Relaxed structures from a DFT study of these cases:
- the reaction Al* + F* + iPrOH(g) → Al(OiPr)* + HF(g) at a top Al atom (originally bonded to 3 F and 3 O) on fluorinated α-Al2O3(0001), with 10.2 F per nm²
- the reaction Al(OiPr)* + 2 F* → Al vacancy + AlF2(OiPr)(g) at a top Al atom (originally bonded to 3 F and 3 O) on fluorinated α-Al2O3(0001), with 10.2 F per nm²
- the reaction Al* + 3 F* → Al vacancy + AlF3(g) at a top Al atom (originally bonded to 3 F and 3 O) on fluorinated α-Al2O3(0001), with 10.2 F per nm²
- the reaction Al* + 3 F* + iPrOH(g) → Al vacancy + AlF2(OiPr)(g) + HF(g) at a top Al atom (originally bonded to 3 F and 3 O) on fluorinated α-Al2O3(0001), with 10.2 F per nm²
- a top Al atom (originally bonded to 3 F and 3 O) carrying 1 OiPr (the surface has 1 F fewer) on fluorinated α-Al2O3(0001), with 10.2 F per nm²

They can include metastable forms and reference structures, such as a clean host or a free molecule. Learned potentials proposed many of the starting structures, and made any amorphous part.

A slab (Al56C3F27H7O71), relaxed in r2SCAN+rVV10 with the first 42 atoms held:
164
Lattice="12.5758 0 0 -6.2879 10.891 0 0 0 30" pbc="T T F"
F 8.126 1.446 6.001
F 3.639 3.002 6.001
F -0.848 4.56 6
F 7.23 6.113 6.001
F 2.74 7.672 6
F -1.755 9.225 6
F 6.331 10.783 6
Al 0.031 0.167 7.603
Al 8.114 1.724 7.604
Al 3.624 3.28 7.603
Al -0.867 4.836 7.604
Al 7.217 6.391 7.604
Al 2.726 7.947 7.604
Al -1.766 9.503 7.603
F 8.436 0.029 8.319
F 3.944 1.584 8.319
F -0.547 3.14 8.318
F 7.538 4.697 8.318
F 3.046 6.253 8.318
F -1.445 7.808 8.318
F 6.639 9.364 8.318
O 11.106 0.622 8.385
O 1.325 1.072 8.357
O 6.614 2.178 8.385
O 9.409 2.628 8.357
O 2.123 3.734 8.385
O 4.918 4.184 8.357
O -2.368 5.29 8.385
O 0.427 5.74 8.357
O 5.716 6.846 8.385
O -4.065 7.295 8.357
O 1.225 8.402 8.385
O 4.02 8.852 8.357
O -3.267 9.957 8.384
O -0.472 10.407 8.357
Al 5.508 1.033 9.221
Al 1.017 2.589 9.221
Al 9.102 4.145 9.221
Al 4.61 5.701 9.221
Al 0.118 7.257 9.221
Al -4.372 8.813 9.221
Al 3.712 10.369 9.221
Al 2.673 0.477 9.54
Al 10.749 2.033 9.533
Al 6.25 3.583 9.548
Al -2.727 6.693 9.54
Al 5.358 8.244 9.537
Al 0.867 9.806 9.54
Al 1.765 5.133 9.551
O 4.299 0.107 10.473
O 6.814 0.521 10.492
O 9.613 0.903 10.466
O -0.202 1.672 10.459
O 2.326 2.084 10.492
O 5.125 2.452 10.48
O 7.877 3.228 10.457
O 10.413 3.644 10.484
O 0.625 4.012 10.482
O 3.385 4.777 10.468
O 5.915 5.197 10.475
O 8.714 5.572 10.474
O -1.108 6.338 10.471
O 1.419 6.751 10.486
O 4.22 7.123 10.465
O 6.988 7.891 10.459
O -3.062 8.308 10.485
O -0.267 8.685 10.477
O 2.495 9.439 10.463
O 5.019 9.859 10.479
O -4.749 10.241 10.462
Al 0.027 0.017 11.259
Al 8.087 1.575 11.287
Al 3.611 3.125 11.333
Al -0.891 4.687 11.317
Al 7.185 6.23 11.3
Al 2.711 7.771 11.294
Al -1.778 9.348 11.289
Al 0.904 2.61 11.831
Al 8.944 4.183 11.817
Al 4.466 5.685 11.829
Al -0.011 7.24 11.824
Al -4.483 8.797 11.806
Al 3.582 10.348 11.789
Al 5.387 1.049 11.852
O 8.38 0.139 12.633
O 11.187 0.5 12.589
O 9.18 2.529 12.597
O 4.701 4.055 12.632
O 0.199 5.6 12.64
O 5.771 6.735 12.613
O 8.305 7.156 12.632
O 1.279 8.295 12.629
O 3.796 8.703 12.636
O 6.581 9.469 12.612
O -3.198 9.851 12.62
O 1.08 0.96 12.654
O 3.871 1.672 12.661
O 6.699 2.05 12.666
O -0.632 3.224 12.678
O 2.192 3.602 12.663
O 7.437 4.803 12.653
O -2.305 5.14 12.673
O 2.955 6.354 12.664
O -1.517 7.913 12.667
O -0.677 10.281 12.706
Al 10.741 2.087 13.391
Al 2.7 0.556 13.543
Al 5.446 8.319 13.531
Al 0.966 9.893 13.525
Al -2.669 6.777 13.621
Al 6.293 3.668 13.669
Al 1.807 5.192 13.66
Al 6.205 10.838 13.842
Al 8.046 1.617 13.903
Al -0.957 4.654 13.944
Al 7.109 6.239 13.891
Al 2.596 7.767 13.886
Al -1.881 9.318 13.88
Al 3.544 3.112 13.954
F 7.007 0.391 14.705
O 9.634 1.097 14.708
F 5.105 2.736 14.732
F 8.707 5.694 14.689
O 6.792 7.783 14.724
O -3.021 8.247 14.749
O 5.074 9.712 14.657
F -2.254 10.802 14.725
O 2.492 1.937 14.786
O 7.719 3.109 14.803
F 0.58 4.26 14.759
O 3.198 4.655 14.784
O 6.004 5.147 14.764
O -1.318 6.194 14.79
O 1.482 6.682 14.753
F 4.16 7.246 14.802
F -0.336 8.832 14.827
O 2.277 9.303 14.779
O -0.444 1.468 14.922
O 10.519 3.469 14.898
O -4.861 10.555 14.892
Al 3.594 10.284 15.335
Al 4.49 5.553 15.518
Al -0.022 7.115 15.512
Al -4.55 8.805 15.456
Al 1.194 1.328 15.702
Al 8.898 4.016 15.735
Al 10.692 1.86 15.997
O 10.438 0.234 16.829
F 9.585 2.742 16.994
F 8.517 4.993 17.012
F 4.436 5.868 17.127
F 0.002 7.38 17.129
H 4.969 8.57 17.069
F -4.648 8.994 17.096
F 0.734 1.649 17.263
H 3.314 8.773 17.738
C 4.381 8.981 17.892
C 4.626 10.462 18.061
H 5.699 10.659 18.118
H 4.683 8.432 18.784
H 9.117 0.001 19.161
C 10.191 0.184 19.234
H 10.359 1.26 19.287
H 4.268 10.63 20.161

A slab (Al56C3F27H7O71), relaxed in r2SCAN+rVV10 with the first 42 atoms held:
164
Lattice="12.5758 0 0 -6.2879 10.891 0 0 0 30" pbc="T T F"
F 8.126 1.446 6.001
F 3.639 3.002 6.001
F -0.848 4.56 6
F 7.23 6.113 6.001
F 2.74 7.672 6
F -1.755 9.225 6
F 6.331 10.783 6
Al 0.031 0.167 7.603
Al 8.114 1.724 7.604
Al 3.624 3.28 7.603
Al -0.867 4.836 7.604
Al 7.217 6.391 7.604
Al 2.726 7.947 7.604
Al -1.766 9.503 7.603
F 8.436 0.029 8.319
F 3.944 1.584 8.319
F -0.547 3.14 8.318
F 7.538 4.697 8.318
F 3.046 6.253 8.318
F -1.445 7.808 8.318
F 6.639 9.364 8.318
O 11.106 0.622 8.385
O 1.325 1.072 8.357
O 6.614 2.178 8.385
O 9.409 2.628 8.357
O 2.123 3.734 8.385
O 4.918 4.184 8.357
O -2.368 5.29 8.385
O 0.427 5.74 8.357
O 5.716 6.846 8.385
O -4.065 7.295 8.357
O 1.225 8.402 8.385
O 4.02 8.852 8.357
O -3.267 9.957 8.384
O -0.472 10.407 8.357
Al 5.508 1.033 9.221
Al 1.017 2.589 9.221
Al 9.102 4.145 9.221
Al 4.61 5.701 9.221
Al 0.118 7.257 9.221
Al -4.372 8.813 9.221
Al 3.712 10.369 9.221
Al 2.673 0.477 9.539
Al 10.746 2.034 9.532
Al -2.727 6.692 9.543
Al 5.359 8.242 9.535
Al 0.866 9.807 9.541
Al 6.251 3.583 9.552
Al 1.765 5.134 9.55
O -0.202 1.676 10.449
O 4.298 0.109 10.478
O 6.814 0.523 10.498
O 9.608 0.901 10.459
O 2.328 2.086 10.49
O 5.125 2.453 10.487
O 7.877 3.228 10.462
O 10.412 3.645 10.482
O 0.627 4.014 10.48
O 3.385 4.778 10.47
O 5.915 5.196 10.479
O 8.714 5.572 10.477
O -1.108 6.34 10.473
O 1.419 6.753 10.488
O 4.222 7.121 10.468
O 6.99 7.886 10.459
O -3.061 8.31 10.487
O -0.268 8.687 10.481
O 2.493 9.435 10.465
O 5.02 9.849 10.466
O -4.75 10.238 10.456
Al 0.021 0.016 11.234
Al 8.091 1.577 11.295
Al 3.608 3.128 11.333
Al -0.891 4.685 11.317
Al 7.187 6.227 11.308
Al 2.712 7.767 11.297
Al -1.78 9.352 11.293
Al 0.901 2.61 11.825
Al 8.949 4.182 11.824
Al 4.47 5.686 11.831
Al -0.015 7.246 11.828
Al -4.48 8.793 11.804
Al 3.577 10.341 11.779
Al 5.389 1.057 11.861
O 11.182 0.477 12.541
O 8.387 0.141 12.64
O 1.091 0.949 12.626
O 9.194 2.53 12.605
O 4.701 4.057 12.638
O 0.202 5.606 12.641
O 5.772 6.731 12.624
O 8.306 7.158 12.637
O 1.276 8.302 12.639
O 3.795 8.7 12.64
O 6.581 9.45 12.604
O -3.203 9.857 12.626
O 3.867 1.676 12.678
O 6.705 2.055 12.679
O -0.635 3.232 12.661
O 2.19 3.603 12.661
O 7.44 4.804 12.661
O -2.306 5.146 12.677
O 2.956 6.357 12.668
O -1.519 7.922 12.672
O -0.679 10.29 12.717
Al 10.766 2.06 13.4
Al 5.444 8.309 13.542
Al 0.966 9.905 13.53
Al 2.687 0.562 13.553
Al -2.675 6.783 13.632
Al 6.3 3.673 13.682
Al 1.806 5.201 13.653
Al 6.203 10.81 13.789
Al 8.069 1.632 13.917
Al -0.959 4.662 13.939
Al 7.12 6.242 13.907
Al 2.597 7.777 13.893
Al -1.885 9.328 13.885
Al 3.542 3.12 13.952
F 7.017 0.403 14.712
O 9.651 1.137 14.729
O -0.484 1.452 14.708
F 5.099 2.744 14.745
F 0.585 4.258 14.75
F 8.705 5.706 14.704
O 6.798 7.794 14.735
O 5.072 9.714 14.655
F -2.273 10.814 14.734
O 2.464 1.964 14.806
O 7.727 3.122 14.818
O 3.19 4.66 14.784
O 6.003 5.155 14.774
O -1.315 6.206 14.784
O 1.483 6.69 14.759
F 4.159 7.248 14.818
O -3.028 8.263 14.753
F -0.339 8.842 14.845
O 2.286 9.32 14.789
O -2.013 3.491 14.929
O -4.898 10.595 14.909
Al 3.598 10.34 15.281
Al 4.484 5.554 15.519
Al -0.025 7.121 15.512
Al -4.553 8.834 15.465
Al 1.068 1.428 15.619
Al 8.951 3.963 15.756
Al 10.892 1.928 16.053
F 10.498 0.195 16.771
O -0.005 2.018 16.939
F 9.605 2.636 16.987
F 8.685 4.964 17.044
F 4.393 5.79 17.141
F -0.015 7.32 17.141
F -4.567 9.053 17.104
H 0.973 4.475 17.49
H 2.505 2.48 17.716
H -0.726 4.361 18.004
C 0.418 2.538 18.247
C 0.295 4.044 18.23
H 1.878 0.949 18.419
C 1.83 2.042 18.464
H -0.262 2.095 18.979
H 0.557 4.455 19.205
H 2.21 2.348 19.438

A slab (Al56C3F27H7O71), relaxed in r2SCAN+rVV10 with the first 42 atoms held:
164
Lattice="12.5758 0 0 -6.2879 10.891 0 0 0 30" pbc="T T F"
F 8.126 1.446 6.001
F 3.639 3.002 6.001
F -0.848 4.56 6
F 7.23 6.113 6.001
F 2.74 7.672 6
F -1.755 9.225 6
F 6.331 10.783 6
Al 0.031 0.167 7.603
Al 8.114 1.724 7.604
Al 3.624 3.28 7.603
Al -0.867 4.836 7.604
Al 7.217 6.391 7.604
Al 2.726 7.947 7.604
Al -1.766 9.503 7.603
F 8.436 0.029 8.319
F 3.944 1.584 8.319
F -0.547 3.14 8.318
F 7.538 4.697 8.318
F 3.046 6.253 8.318
F -1.445 7.808 8.318
F 6.639 9.364 8.318
O 11.106 0.622 8.385
O 1.325 1.072 8.357
O 6.614 2.178 8.385
O 9.409 2.628 8.357
O 2.123 3.734 8.385
O 4.918 4.184 8.357
O -2.368 5.29 8.385
O 0.427 5.74 8.357
O 5.716 6.846 8.385
O -4.065 7.295 8.357
O 1.225 8.402 8.385
O 4.02 8.852 8.357
O -3.267 9.957 8.384
O -0.472 10.407 8.357
Al 5.508 1.033 9.221
Al 1.017 2.589 9.221
Al 9.102 4.145 9.221
Al 4.61 5.701 9.221
Al 0.118 7.257 9.221
Al -4.372 8.813 9.221
Al 3.712 10.369 9.221
Al 2.674 0.478 9.539
Al 10.746 2.034 9.531
Al 1.765 5.134 9.55
Al -2.727 6.691 9.543
Al 5.359 8.242 9.534
Al 0.866 9.807 9.542
Al 6.251 3.583 9.551
O -0.202 1.676 10.449
O 4.299 0.109 10.478
O 6.814 0.523 10.498
O 9.607 0.901 10.459
O 2.329 2.086 10.49
O 5.125 2.453 10.486
O 7.877 3.228 10.461
O 10.412 3.646 10.482
O 0.627 4.014 10.48
O 3.386 4.778 10.469
O 5.915 5.197 10.479
O 8.714 5.572 10.477
O -1.108 6.34 10.473
O 1.419 6.753 10.488
O 4.222 7.121 10.468
O 6.991 7.886 10.459
O -3.061 8.31 10.488
O -0.268 8.688 10.481
O 2.494 9.435 10.465
O 5.02 9.85 10.466
O -4.75 10.238 10.456
Al 0.021 0.017 11.233
Al 8.091 1.578 11.294
Al 3.609 3.128 11.333
Al -0.891 4.685 11.318
Al 7.187 6.228 11.308
Al 2.712 7.767 11.297
Al -1.779 9.351 11.293
Al 0.901 2.611 11.825
Al 8.95 4.183 11.824
Al 4.47 5.686 11.831
Al -0.014 7.246 11.828
Al -4.479 8.794 11.804
Al 3.578 10.341 11.779
Al 5.389 1.056 11.86
O 11.182 0.478 12.541
O 8.388 0.141 12.64
O 1.091 0.95 12.626
O 9.194 2.53 12.605
O 4.702 4.056 12.637
O 0.202 5.606 12.641
O 5.772 6.732 12.624
O 8.306 7.158 12.637
O 1.277 8.302 12.638
O 3.796 8.7 12.64
O 6.581 9.451 12.604
O -3.203 9.857 12.626
O 3.867 1.676 12.677
O 6.705 2.054 12.678
O -0.636 3.234 12.661
O 2.19 3.603 12.662
O 7.44 4.804 12.661
O -2.305 5.147 12.678
O 2.957 6.357 12.666
O -1.519 7.922 12.672
O -0.679 10.29 12.718
Al 10.765 2.062 13.399
Al 5.445 8.309 13.542
Al 0.966 9.904 13.529
Al 2.688 0.562 13.553
Al -2.675 6.783 13.633
Al 6.3 3.672 13.682
Al 1.807 5.201 13.654
Al 6.202 10.811 13.787
Al 8.068 1.631 13.916
Al -0.96 4.663 13.941
Al 7.12 6.242 13.908
Al 2.598 7.776 13.892
Al -1.885 9.328 13.885
Al 3.543 3.121 13.952
F 7.017 0.402 14.711
O 9.651 1.137 14.731
O -0.485 1.457 14.706
F 5.1 2.744 14.744
F 8.707 5.707 14.706
O 6.798 7.794 14.734
O 5.072 9.716 14.656
F -2.273 10.814 14.733
O 2.467 1.965 14.808
O 7.726 3.119 14.816
F 0.584 4.259 14.753
O 3.192 4.662 14.782
O 6.003 5.154 14.774
O -1.314 6.208 14.785
O 1.485 6.69 14.756
F 4.16 7.249 14.817
O -3.029 8.265 14.754
F -0.339 8.841 14.847
O 2.285 9.318 14.789
O -2.015 3.492 14.93
O -4.898 10.599 14.906
Al 3.596 10.338 15.28
Al 4.485 5.553 15.521
Al -0.022 7.121 15.512
Al -4.556 8.837 15.464
Al 1.065 1.435 15.611
Al 8.946 3.96 15.758
Al 10.893 1.923 16.054
F 10.493 0.19 16.774
O -0.001 2.01 16.943
F 9.618 2.642 16.995
F 8.633 4.951 17.042
F 4.39 5.79 17.142
F 0.002 7.312 17.14
F -4.581 9.059 17.103
H 1.356 4.196 17.596
H 2.433 2.795 17.777
C 1.573 3.322 18.21
C 0.379 2.401 18.312
H 1.467 0.574 18.675
H -0.486 2.941 18.707
H -0.243 0.497 19.118
C 0.635 1.142 19.105
H 1.875 3.666 19.199
H 0.898 1.392 20.133
